First-principles data

MoSTe, sheet, +2% uniaxial strain along a shortest lattice vector, other dimensions held | DFT-PBEsol (remark: doubtful) | ionization potential 5.75 eV
monoclinic Cu6SnMoS8 (Pm), (001)-plane biaxial strain: +1% | DFT-PBEsol | volume 18.5 Å³ per atom